bare (0001) surface of α-Al2O3, surface Al atom (bonded to 3 O, and to C of the adsorbate; 0.7 Å above the adsorbate-free surface's top heavy atom) beside reacted SiMe3(OMe) (split into C3H9OSi (on Al and O) and CH3 (on Al)), adsorbate coverage of 0.73 per nm² by r2SCAN ΔSCF on r2SCAN+rVV10 geometries (remark: its lab check passed, but had no case like this; its calibration, in a metal, may not carry over; other products may be lower) -> BE(Al 2p3/2) relative to E_vac of the surface prior to adsorption (single-line experimental calibration) 77.98 eV